Calculated properties

1. hydroxylated (101) face of α-cristobalite SiO2 with 4.9 OH nm⁻² present as single silanols, band of the O-H stretch of hydrogen-bonded OH bonded to Si (the higher in wavenumber of 2 such; one mode per cell) at the reacting site after the step O-SiMe3* + SiH(NMe2)3 → O-SiH(NMe2)2* + SiMe3(NMe2) (earlier: SiMe3(NMe2) binds at O-H and loses NMe2 as HNMe2), 1.6 nm² supercell: r2SCAN+rVV10 (remark: the product may have lower forms) average interatomic distance in the bonds that stretch 0.976 angstrom, longitudinal Cartesian force constant between the bonded atoms 43.8 eV/Å², H···O hydrogen-bond length 2.05 angstrom